GaZn<sub>2</sub>La<sub>5</sub> (space group I4/mcm) was studied in DFT (r2SCAN), where its highest NQR line (Ga) equals 6.49 MHz.
GaHgTi<sub>4</sub>N<sub>2</sub> (space group P-6m2) was studied in DFT (r2SCAN), where its highest NQR line (N) equals 0.016 MHz.
AuAgSc<sub>2</sub> (space group P4/mmm) was studied in DFT (r2SCAN), where its highest NQR line (Au) equals 37.0 MHz.
Within DFT (r2SCAN), ZnIr<sub>4</sub>La<sub>2</sub>As<sub>3</sub> (space group P-4m2) is found to have a highest NQR line (Zn) of 0.119 MHz.